DFT results

4H-carborundum, (Cl_C + Ti_Si) complex, 4H polytype, charge -1, spin 1, on the quasi-cubic site of C and the quasi-cubic site of Si, about Cs symmetry, nucleus: Ti with 4 C at 2.05 to 2.47 Å and 1 Cl at 2.37 Å, part of the defect and with the most spin by PBEsol on HSE06 geometries -> net spin on the atom (in its Voronoi cell) 1.028 electrons